Simulation summary

crystal & space group & case & functional & remark & result \\
\hline
hexagonal CaAgBi & P6$_{3}$/mmc & r²SCAN geometry & HSE06 & without dispersion, so weakly bound layers or chains may lie too far apart; its Fermi surface is small, so slight doping could change this greatly & Fermi velocity averaged over the Fermi surface 3.56 ×10⁵ m/s \\
the gas-phase dissociation GaH(NEtMe) → GaH + NEtMe & - & - & CCSD(T)//ωB97X-D3(BJ) & not checked against measurements & bond dissociation energy (BDE) at 0 K 1.67 eV \\
a-InGaZnO$_{4}$ (cooling rate 270 K/ps) & - & O atom (bonded to 1 In, 1 Ga and 1 Zn; 2.85 Å from the defect) at an O vacancy holding one H (charge +1; as H on metal; the missing O was bonded to 2 In and 2 Zn; nearest metals Zn at 1.7 Å, Zn at 2.0 Å, In at 2.1 Å, In at 3.0 Å and In at 3.5 Å) & LAK on r2SCAN geometries & such values missed their lab check; a learned potential made the glass & oxygen-17 quadrupolar coupling C_Q 4.59 MHz \\
cubic RhSi & P2$_{1}$3 & freestanding NW (wire axis ∥ [111], D = 0.45 nm), wire stoichiometry Rh$_{5}$Si$_{5}$, 10 atoms in the 1D unit cell & PBEsol on rescaled r2SCAN geometries & this method missed its lab check on elements' work functions; partly reconstructed from the ideal cut & workfunction ϕ 4.51 eV \\
wurtzite-structure GaN with 16.7% of its cation sites occupied by Sc & - & (0001) film, equibiaxial strain -1%, one SQS realization, cell contents Ga$_{40}$Sc$_{8}$N$_{48}$ & PBEsol & not checked against measurements & stiffened longitudinal acoustic velocity along c 7.57 km/s \\
monoclinic HfO$_{2}$ & P2$_{1}$/c & He$_\text{i}$ diffusion, path: the lowest for long-range travel within one plane, charge 0 & HSE06 & not checked against measurements & lowest principal value of the elastic dipole difference, saddle point minus orientation-averaged ground state (positive = expansive) 1.1 eV; second-largest eigenvalue of the migration dipole tensor P$_{sad}$ − ⟨P$_{gs}$⟩, ground state averaged over its orientations, positive sign for dilation 7.6 eV; largest principal value of the saddle-point elastic dipole tensor relative to the orientationally averaged ground-state dipole tensor (positive for lattice expansion) 10.4 eV \\
process CClBrI(g) + e⁻ → CClI(g) + Br⁺(g) + 2e⁻ & - & - & CCSD(T)//ωB97X-D3(BJ) & not checked against measurements & thermochemical onset at 0 K 13.94 eV \\
conversion of Ta(NH$_{3}$)Br$_{2}$* to Ta(HBr)(NH$_{2}$)Br* on N-terminated ε-TaN(10-11) & - & - & rev-vdW-DF2 & this method missed its lab check; a lower path, on which other bonds change too, may exist; the barrier may be too low, as DFT didn't follow the whole path & activation barrier relative to the adsorbed reactant 2.11 eV \\